First-principles data

When a C atom (in a molecule with no bond to the surface; bonded to 2 H, O and C) of intact adsorbed BuOH on α-cristobalite SiO₂(101) surface with 4.9 single silanol groups per nm² (surface concentration Γ = 0.61 nm⁻²) is calculated with PBEsol ΔSCF on r2SCAN+rVV10 geometries (remark: its lab check passed, but had no case like this), the C 1s core ionization energy (relative to the vacuum level of the surface with no adsorbate, calibrated using one experimental peak) is 292.24 eV.